Computed values

Within r2SCAN, an O atom (neighbours Ga at 1.83 Å (which has 3 O), Zn at 1.92 Å (4 O), In at 2.08 Å (5 O); 2.78 Å from the defect) at an O vacancy (charge +1; the missing O was bonded to 2 Ga and 1 Zn; nearest metals Ga at 1.6 Å, Zn at 1.7 Å, Ga at 2.1 Å, Zn at 3.6 Å and Zn at 3.6 Å) in a-InGaZnO₄ (cooling rate 3 K/ps) (remark: a learned potential made the glass; this form is never the stable one in HSE06) is found to have a s-like net spin within the atom's PAW radius of 0.004 electrons and a p spin population ρp inside the atom's PAW sphere of 0.045 electrons.